First-principles data

## orthorhombic Ga$_{5}$P$_{2}$As$_{3}$ (space group Imm2)
MACE-MPA-0 (machine-learned potential) results
θ$_{D}$ from elastic constants: 345.4 K

## orthorhombic In$_{4}$PSb$_{3}$ (space group Pmm2)
DFT (PBEsol) results
remark: doubtful
θ$_{D}$ from elastic constants: 210.4 K

## orthorhombic AlGa$_{2}$BN$_{4}$ (space group Amm2)
PET-MAD-S 1.6+D3(BJ) (machine-learned potential) results
remark: doubtful: the cell is unstable against strain in DFT
θ$_{D}$ from elastic constants: 566.5 K

## Cd2Zn2PbGeO8 (space group Pmm2)
MACE-MPA-0+D3(BJ) (machine-learned potential) results
θ$_{D}$ from elastic constants: 342.3 K

## triclinic BaSr$_{3}$Sn$_{4}$O$_{8}$ (space group P1)
SevenNet-l3i5+D3(BJ) (machine-learned potential) results
θ$_{D}$ from elastic constants: 256.6 K

## trigonal In$_{2}$PSb (space group P3m1)
DFT (PBEsol) results
θ$_{D}$ from elastic constants: 223.3 K

## CsSnI2Cl (space group P4/mmm)
PET-OMAD-S (machine-learned potential) results
θ$_{D}$ from elastic constants: 134.5 K

## monoclinic Si$_{4}$GeC$_{2}$Sn (space group Pm)
PET-MAD-S 1.6 (machine-learned potential) results
θ$_{D}$ from elastic constants: 520.8 K

## tetragonal Ag$_{2}$InGaTe$_{4}$ (space group I$\bar{4}$)
DFT-LDA results
θ$_{D}$ from elastic constants: 176.7 K

## monoclinic NaLi$_{2}$Bi$_{3}$S$_{6}$ (space group C2/m)
DFT (PBE) results
θ$_{D}$ from elastic constants: 242.0 K

## trigonal CdZn$_{5}$S$_{3}$O$_{3}$ (space group P3m1)
r2SCAN meta-GGA results
θ$_{D}$ from elastic constants: 315.0 K

## CuZnSe2 (space group R3m)
DFT (PBE) results
θ$_{D}$ from elastic constants: 210.1 K

## In4Ga2PAs5 (space group Cm)
SevenNet-l3i5 (machine-learned potential) results
θ$_{D}$ from elastic constants: 249.0 K

## Hf4ZrAl3 (space group P-6m2)
SevenNet-0 (machine-learned potential) results
θ$_{D}$ from elastic constants: 201.3 K

## SnSi3 (space group C2/m)
DFT-LDA results
θ$_{D}$ from elastic constants: 438.9 K

## YScTa2O8 (space group P2)
SevenNet-0 (machine-learned potential) results
θ$_{D}$ from elastic constants: 402.8 K

## orthorhombic Co$_{3}$Ni$_{2}$Cu$_{3}$Al$_{8}$ (space group Pmm2)
MACE-MPA-0 (machine-learned potential) results
θ$_{D}$ from elastic constants: 493.9 K

## cubic Na$_{3}$LiCl$_{4}$ (space group Pm$\bar{3}$m)
DFT (PBEsol) results
θ$_{D}$ from elastic constants: 331.4 K

## monoclinic SnSi$_{5}$C$_{6}$ (space group Cm)
PET-OMAD-S (machine-learned potential) results
θ$_{D}$ from elastic constants: 870.9 K

## monoclinic Cd$_{2}$ZnTe$_{3}$ (space group Pm)
PET-OMAD-S (machine-learned potential) results
θ$_{D}$ from elastic constants: 176.5 K

## monoclinic KH$_{2}$OBr$_{2}$Cl (space group Pc)
MACE-MPA-0 (machine-learned potential) results
θ$_{D}$ from elastic constants: 111.7 K

## In2AlGaAsSb3 (space group Amm2)
DFT (PBEsol) results
remark: doubtful
θ$_{D}$ from elastic constants: 229.6 K

## Al3BNP3 (space group Amm2)
DFT (PBEsol) results
remark: doubtful
θ$_{D}$ from elastic constants: 674.1 K

## rhombohedral GaAl$_{4}$P$_{2}$Sb$_{3}$ (space group R3m)
DFT (PBEsol) results
θ$_{D}$ from elastic constants: 331.0 K

## InLiRbCsCl6 (space group F-43m)
DFT (PBEsol) results
θ$_{D}$ from elastic constants: 217.3 K

## rhombohedral Na$_{6}$CuAgO$_{4}$ (space group R$\bar{3}$)
MACE-MPA-0 (machine-learned potential) results
θ$_{D}$ from elastic constants: 247.1 K

## monoclinic WCrSi$_{4}$ (space group C2/m)
DFT (PBEsol) results
θ$_{D}$ from elastic constants: 696.9 K

## Cs2Cd2I5Br (space group I4/mmm)
MACE-MPA-0 (machine-learned potential) results
θ$_{D}$ from elastic constants: 128.3 K

## In2GaAl2Sb5 (space group Imm2)
DFT (PBE) results
θ$_{D}$ from elastic constants: 231.6 K

## AlGaNP (space group Pmn21)
DFT (PBEsol) results
remark: doubtful
θ$_{D}$ from elastic constants: 512.3 K

## cubic CdHg$_{3}$Te$_{4}$ (space group P$\bar{4}$3m)
PET-MAD-S 1.6 (machine-learned potential) results
θ$_{D}$ from elastic constants: 115.2 K

## tetragonal SnPbTe$_{2}$ (space group P4/mmm)
DFT (PBE) results
θ$_{D}$ from elastic constants: 193.6 K
experiment: Pb0.50Sn0.50Te (alloy, NaCl structure, Fm-3m): Debye temperature = 181.7 K (from elastic constants, from room-temperature elastic constants)